First-principles data

According to r2SCAN, Mn replacing Ni at the coincidence interface of NiAl(110) with O-terminated α-quartz SiO2(0001) (site of lowest segregation energy, one solute atom per 1.74 nm², near-coincidence match of 15:8 surface cells, in-plane rotation 30°, misfit accommodated by straining SiO2 2.9% and 0.8%) (remark: an idealized interface, with no sites tried inside the SiO2; the partner has distorted) has a distance from the Mn solute to the nearest Ni atom of 2.49 Å, a distance from the Mn solute to the nearest Al atom of 2.72 Å, a distance from the Mn solute to the nearest O atom of 3.14 Å, an atoms-in-molecules (AIM) charge of the Mn solute atom of 0.58 e, a Hirshfeld magnetic moment of the manganese solute of 4.08 μ_B and a Voronoi volume of the Mn solute of 16.7 Å³.